DFT results

| formula | space group | functional | E$_{form}$ [eV/atom] |
|---|---|---|---|
| MgSb$_{3}$Te$_{2}$ | P$\bar{3}$m1, #164 | r²SCAN+rVV10 | -0.22 |
| BiCa$_{4}$LaO$_{12}$Ta$_{2}$ | P2$_{1}$, #4 | r2SCAN | -3.13 |
| Ta2VMn3 | P-3m1 | r2SCAN | -0.09 |
| ISe$_{4}$SnTl$_{3}$Zr | P2$_{1}$, #4 | r²SCAN+rVV10 | -0.84 |